Calculated properties

| Crystal | Space group | Functional | net magnetic moment μ [μB/atom] |
|---|---|---|---|
| CdLi2Ge | F-43m, no. 216 | r2SCAN meta-GGA | 0.00 |
| Ba3AsI3 | Pm-3m | r2SCAN+rVV10 | 0.00 |
| YbB2C2 | Pbcn, no. 60 | r2SCAN meta-GGA | 0.00 |
| Cd4Au5K | P4/mmm, no. 123 | r2SCAN meta-GGA | 0.00 |
| AgSb2Se3Br | P2_1/m, no. 11 | r2SCAN meta-GGA | 0.00 |
| aluminum monotelluride (AlTe) | P6_3/mmc, no. 194 | vdW-DF3-opt2 | 0.00 |
| CsAsS2O8 | P1, no. 1 | r2SCAN+rVV10 | 0.00 |
| PbAs2O6 | P-31m | HSE06 hybrid DFT | 0.00 |
| Li2GeSiO5 | P1 | r2SCAN+rVV10 | 0.00 |
| MoNbO5Cl | Pm, no. 6 | optB86b-vdW | 0.00 |
| RhTa3H | Ama2, no. 40 | r2SCAN+rVV10 | 0.00 |
| Zr3Te4S2 | P3m1 | r2SCAN+D4 | 0.00 |
| CaBeAsI | P-3m1 | rev-vdW-DF2 | 0.00 |
| Hg2YSr | Fm-3m, no. 225 | DFT (PBE) | 0.00 |
| Y2CBr2 | P-3m1, no. 164 | r2SCAN+rVV10 | 0.00 |
| LaPdPt2Au2 | Cmmm | r2SCAN meta-GGA | 0.00 |